Calculations on an In vacancy near the interface of Al2O3 on As-terminated In0.5Ga0.5As(001) (8.4 Å into the In0.5Ga0.5As from interface 2, the lower As-terminated (001) face of In0.5Ga0.5As against Al2O3, at a site bonded to 4 As) with HISS (remark: one site in one model; one charge is only metastable; the defect moves or rebonds away from this site; not converged with the cell's size; the same calculation in HSE06 missed its lab check) yield a trap energy ET − EV for the +1/0 transition, with respect to the In0.5Ga0.5As valence band of 0.96 eV.
Calculations on a P vacancy near the interface of pseudomorphic In0.5Ga0.5As on InP(001) (2.3 Å into the InP from interface 1) with HISS (remark: one site in one model; the same calculation in HSE06 missed its lab check) yield a trap energy ET − EV for the +1/-1 transition, with respect to the In0.5Ga0.5As valence band of 0.82 eV.